Crystal  Symmetry  Case  Functional  Remark  Result
orthorhombic zinc monoantimonide  -  -  DFT-r2SCAN  -  hole polaron coupling constant (Froehlich alpha) 0.119; binding energy E_pol of a hole polaron 2.0 meV; effective mass of the hole polaron 0.20 m_e; average energy of the polar longitudinal-optic modes 17 meV
KNaSO4  P-3m1  holes  HSE06 + SOC  The holes are so heavy that they may hop rather than move in bands, which the calculation assumes  thermopower at 600 K for a doping level of 1e+18 cm⁻³ 864 μV/K; thermopower at 600 K for a doping level of 1e+19 cm⁻³ 666 μV/K; thermopower at 600 K for a doping level of 1e+20 cm⁻³ 468 μV/K; thermopower at 600 K for a doping level of 1e+21 cm⁻³ 269 μV/K
MgPtZn2  I4/mmm  -  PBEsol + SOC  -  resistivity temperature coefficient α at 300 K 0.35 % per K; 77 K resistivity 1.5 micro-ohm cm; 300 K resistivity of a 8 nm line along the most conductive of the three axes 19 micro-ohm cm; current-weighted electron mean free path at 300 K 17 nm; τ_Drude (300 K) 16 fs; electronic thermal conductivity κe at 300 K estimated using the Wiedemann-Franz law 94 W/m-K
MgGe2O5  P-1  holes  r²SCAN + SOC  -  maximum S²σ/τ at 300 K 9.9 ×10¹⁰ W/(m K² s); maximum S²σ/τ at 600 K 14 ×10¹⁰ W/(m K² s); maximum S²σ/τ at 900 K 16 ×10¹⁰ W/(m K² s)